Formula	Space group	Case	Functional	Relative volume change [%]
W3MoO12	I4mm	at 6 GPa	HSE06	-3.632